Simulation summary

AgNi2Sc3 (P4/mmm)
functional: MACE-MPA-0 (machine-learned potential)
shear modulus (Hill average): 40.65 GPa
Young's modulus (Hill average): 106.7 GPa
elastic constant C11: 149.7 GPa
elastic constant C12: 61.44 GPa
elastic constant C13: 69.15 GPa
elastic constant C33: 151.0 GPa

Sn5S3SeTe (R3m)
functional: r²SCAN
remark: doubtful: the gap is so narrow that the bands may be inverted
electron effective mass: 0.15 m_e

SnZrHfS6 (R-3)
functional: rev-vdW-DF2
volume: 22.7 Å³/atom

MnTa5 (Cmmm), -3% biaxial strain in the (001) plane
functional: SCAN+rVV10
calculated band gap: 0.00 eV